DFT results

Task: estimate the GGA-PBEsol result for a Se substitutional on N (next to 4 Nb and 2 Zr) in NbZrCN (Pmm2) (substituted fraction x = 1/8).
Answer: substitution energy E_sub 3.20 eV